According to HSE06, AgAuCu3In in P-3m1 (P-3m1 chemical order, 100% hetero-pairs) has a calculated bandgap energy of 0.00 eV.